Calculated properties

Compound & Symmetry & Case & Theory & Remark & Principal ¹⁷O hyperfine value (smallest in size) [MHz] & Principal ¹⁷O hyperfine value (middle in size) [MHz] & Principal ¹⁷O hyperfine value (largest in size) [MHz] & Core-polarization part of the isotropic ¹⁷O hyperfine coupling [MHz] \\
\hline
monoclinic HfO2 & P21/c & Y on Hf's site, charge 0, spin 1/2, about C1 symmetry, nucleus: O with 2 Hf at 1.99 to 2.10 Å and 1 Y at 2.16 Å, 2.9 Å from the atom with the most spin & HSE06 & a lower, rearranged state exists & -0.31 & -0.60 & -14.1 & 3.68 \\
α-quartz SiO2 & P3221 & B on Si's site next to N on O's site, charge +1, spin 1/2, about C1 symmetry, nucleus: O with 1 B at 1.32 Å and 1 Si at 1.65 Å, 2.4 Å from the atom with the most spin & HSE06 & - & -6.79 & -7.19 & -12.7 & 1.20 \\
α-Al2O3 & R-3c & C on Al's site next to N on O's site, charge +1, spin 1/2, about C1 symmetry, nucleus: O with 4 Al at 1.84 to 2.03 Å, 2.79 Å from the atom with the most spin & HSE06 & this charge is never the stable one & 0.13 & 0.20 & -11.3 & 2.93 \\